Calculated properties

DFT-r2SCAN gives AlLaMg in #74 a plasma energy of 3.81 eV, an RMS Fermi velocity of 5.43 ×10⁵ m/s, a ρ·λ of 19.6 ×10⁻¹⁶ Ω m², an ω$_{p}$,min of 3.03 eV, a highest plasma frequency ω$_{p}$ in any direction of 4.18 eV and a ρλ along the most favorable axis of 16.6 ×10⁻¹⁶ Ω m².
DFT-r2SCAN predicts that Al$_{3}$MgZn in #11 has a plasma energy of 7.07 eV, an RMS Fermi velocity of 9.24 ×10⁵ m/s, a ρ·λ of 9.80 ×10⁻¹⁶ Ω m², an ω$_{p}$,min of 6.62 eV, a highest plasma frequency ω$_{p}$ in any direction of 7.67 eV and a ρλ along the most favorable axis of 8.50 ×10⁻¹⁶ Ω m².
DFT-r2SCAN predicts that ScGaSi in C2/m has a plasma energy of 3.33 eV, an RMS Fermi velocity of 4.99 ×10⁵ m/s, a ρ·λ of 24.4 ×10⁻¹⁶ Ω m², an ω$_{p}$,min of 3.05 eV, a highest plasma frequency ω$_{p}$ in any direction of 3.78 eV and a ρλ along the most favorable axis of 20.5 ×10⁻¹⁶ Ω m².
DFT-r2SCAN predicts that AgO$_{6}$PdTe in #163 has a plasma energy of 1.72 eV, an RMS Fermi velocity of 2.08 ×10⁵ m/s, a ρ·λ of 37.7 ×10⁻¹⁶ Ω m², an ω$_{p}$,min of 1.53 eV, a highest plasma frequency ω$_{p}$ in any direction of 2.03 eV and a ρλ along the most favorable axis of 28.0 ×10⁻¹⁶ Ω m².
DFT-r2SCAN predicts that Ba$_{3}$Na$_{2}$Pd in #65 has a plasma energy of 2.74 eV, an RMS Fermi velocity of 4.73 ×10⁵ m/s, a ρ·λ of 32.5 ×10⁻¹⁶ Ω m², an ω$_{p}$,min of 2.22 eV, a highest plasma frequency ω$_{p}$ in any direction of 3.01 eV and a ρλ along the most favorable axis of 28.1 ×10⁻¹⁶ Ω m².
DFT-r2SCAN gives EuIr$_{2}$Pa in #59 a plasma energy of 2.87 eV, an RMS Fermi velocity of 2.94 ×10⁵ m/s, a ρ·λ of 19.7 ×10⁻¹⁶ Ω m², an ω$_{p}$,min of 1.65 eV, a highest plasma frequency ω$_{p}$ in any direction of 4.03 eV and a ρλ along the most favorable axis of 11.3 ×10⁻¹⁶ Ω m².
DFT-r2SCAN predicts that Nb$_{2}$PtRh$_{3}$ in #65 has a plasma energy of 4.04 eV, an RMS Fermi velocity of 3.58 ×10⁵ m/s, a ρ·λ of 12.0 ×10⁻¹⁶ Ω m², an ω$_{p}$,min of 3.62 eV, a highest plasma frequency ω$_{p}$ in any direction of 4.65 eV and a ρλ along the most favorable axis of 9.22 ×10⁻¹⁶ Ω m².
DFT-r2SCAN predicts that Mn3Pd12Si in P4/mmm has a plasma energy of 4.18 eV, an RMS Fermi velocity of 3.48 ×10⁵ m/s, a ρ·λ of 11.7 ×10⁻¹⁶ Ω m², an ω$_{p}$,min of 3.94 eV, a highest plasma frequency ω$_{p}$ in any direction of 4.30 eV and a ρλ along the most favorable axis of 11.3 ×10⁻¹⁶ Ω m².
r2SCAN+rVV10 predicts that BiLa$_{5}$Se$_{4}$ in #71 has a plasma energy of 4.07 eV, an RMS Fermi velocity of 5.85 ×10⁵ m/s, a ρ·λ of 18.1 ×10⁻¹⁶ Ω m², an ω$_{p}$,min of 3.30 eV, a highest plasma frequency ω$_{p}$ in any direction of 4.66 eV and a ρλ along the most favorable axis of 14.7 ×10⁻¹⁶ Ω m².
DFT-r2SCAN gives MnFeSi in P-62m a plasma energy of 3.27 eV, an RMS Fermi velocity of 3.06 ×10⁵ m/s, a ρ·λ of 18.8 ×10⁻¹⁶ Ω m², an ω$_{p}$,min of 2.86 eV, a highest plasma frequency ω$_{p}$ in any direction of 3.96 eV and a ρλ along the most favorable axis of 11.0 ×10⁻¹⁶ Ω m².
DFT-r2SCAN predicts that CoIrScZr in #216 has a plasma energy of 3.57 eV, an RMS Fermi velocity of 5.05 ×10⁵ m/s, a ρ·λ of 19.9 ×10⁻¹⁶ Ω m² and a transport spin polarisation of 84 %.
DFT-r2SCAN gives In$_{2}$IrPdSr in #129 a plasma energy of 4.40 eV, an RMS Fermi velocity of 5.95 ×10⁵ m/s, a ρ·λ of 15.7 ×10⁻¹⁶ Ω m², an ω$_{p}$,min of 3.63 eV, a highest plasma frequency ω$_{p}$ in any direction of 4.73 eV and a ρλ along the most favorable axis of 13.3 ×10⁻¹⁶ Ω m².
DFT-r2SCAN gives Co$_{2}$CrGe in #225 a plasma energy of 3.30 eV, an RMS Fermi velocity of 3.10 ×10⁵ m/s, a ρ·λ of 15.8 ×10⁻¹⁶ Ω m² and a transport spin polarisation of 100 %.
DFT-r2SCAN gives La$_{2}$Pd$_{6}$Si$_{3}$ in #189 a plasma energy of 3.17 eV, an RMS Fermi velocity of 3.40 ×10⁵ m/s, a ρ·λ of 20.6 ×10⁻¹⁶ Ω m², an ω$_{p}$,min of 3.11 eV, a highest plasma frequency ω$_{p}$ in any direction of 3.29 eV and a ρλ along the most favorable axis of 16.7 ×10⁻¹⁶ Ω m².
DFT-r2SCAN gives Ir$_{5}$Si$_{2}$Y in #71 a plasma energy of 4.54 eV, an RMS Fermi velocity of 4.19 ×10⁵ m/s, a ρ·λ of 10.8 ×10⁻¹⁶ Ω m², an ω$_{p}$,min of 3.82 eV, a highest plasma frequency ω$_{p}$ in any direction of 4.91 eV and a ρλ along the most favorable axis of 9.22 ×10⁻¹⁶ Ω m².
DFT-r2SCAN predicts that GaLu$_{6}$Ni$_{2}$ in #71 has a plasma energy of 1.83 eV, an RMS Fermi velocity of 2.02 ×10⁵ m/s, a ρ·λ of 33.1 ×10⁻¹⁶ Ω m², an ω$_{p}$,min of 1.46 eV, a highest plasma frequency ω$_{p}$ in any direction of 2.19 eV and a ρλ along the most favorable axis of 24.7 ×10⁻¹⁶ Ω m².
DFT-r2SCAN gives Mg5ZnIn4 in P4/mmm a plasma energy of 8.61 eV, an RMS Fermi velocity of 13.1 ×10⁵ m/s, a ρ·λ of 9.20 ×10⁻¹⁶ Ω m², an ω$_{p}$,min of 7.88 eV, a highest plasma frequency ω$_{p}$ in any direction of 8.95 eV and a ρλ along the most favorable axis of 8.70 ×10⁻¹⁶ Ω m².
r2SCAN+rVV10 predicts that As$_{4}$La$_{5}$Te in #12 has a plasma energy of 2.83 eV, an RMS Fermi velocity of 6.23 ×10⁵ m/s, a ρ·λ of 39.0 ×10⁻¹⁶ Ω m², an ω$_{p}$,min of 2.56 eV, a highest plasma frequency ω$_{p}$ in any direction of 3.07 eV and a ρλ along the most favorable axis of 34.0 ×10⁻¹⁶ Ω m².
DFT-r2SCAN gives GeNa$_{2}$Zn in #63 a plasma energy of 0.73 eV, an RMS Fermi velocity of 2.81 ×10⁵ m/s, a ρ·λ of 273 ×10⁻¹⁶ Ω m², an ω$_{p}$,min of 0.43 eV, a highest plasma frequency ω$_{p}$ in any direction of 0.94 eV and a ρλ along the most favorable axis of 172 ×10⁻¹⁶ Ω m².
DFT-r2SCAN gives GdIn$_{2}$LaNi$_{4}$ in #25 a plasma energy of 3.57 eV, an RMS Fermi velocity of 4.40 ×10⁵ m/s, a ρ·λ of 18.2 ×10⁻¹⁶ Ω m², an ω$_{p}$,min of 3.19 eV, a highest plasma frequency ω$_{p}$ in any direction of 3.97 eV and a ρλ along the most favorable axis of 14.9 ×10⁻¹⁶ Ω m².
DFT-r2SCAN gives In$_{2}$Pd$_{4}$Sr$_{3}$ in #12 a plasma energy of 4.24 eV, an RMS Fermi velocity of 6.07 ×10⁵ m/s, a ρ·λ of 17.6 ×10⁻¹⁶ Ω m², an ω$_{p}$,min of 2.66 eV, a highest plasma frequency ω$_{p}$ in any direction of 5.62 eV and a ρλ along the most favorable axis of 10.8 ×10⁻¹⁶ Ω m².
DFT-r2SCAN predicts that Co$_{8}$La$_{3}$P$_{8}$Sr in #123 has a plasma energy of 3.82 eV, an RMS Fermi velocity of 4.09 ×10⁵ m/s, a ρ·λ of 15.1 ×10⁻¹⁶ Ω m², an ω$_{p}$,min of 2.69 eV, a highest plasma frequency ω$_{p}$ in any direction of 4.27 eV and a ρλ along the most favorable axis of 12.1 ×10⁻¹⁶ Ω m².
DFT-r2SCAN gives Au$_{2}$NiPd$_{6}$ in #12 a plasma energy of 4.32 eV, an RMS Fermi velocity of 3.96 ×10⁵ m/s, a ρ·λ of 14.9 ×10⁻¹⁶ Ω m², an ω$_{p}$,min of 3.97 eV, a highest plasma frequency ω$_{p}$ in any direction of 4.87 eV and a ρλ along the most favorable axis of 12.7 ×10⁻¹⁶ Ω m².
DFT-r2SCAN predicts that Al$_{2}$Au$_{3}$ in #62 has a plasma energy of 4.52 eV, an RMS Fermi velocity of 8.02 ×10⁵ m/s, a ρ·λ of 20.5 ×10⁻¹⁶ Ω m², an ω$_{p}$,min of 4.25 eV, a highest plasma frequency ω$_{p}$ in any direction of 4.75 eV and a ρλ along the most favorable axis of 19.1 ×10⁻¹⁶ Ω m².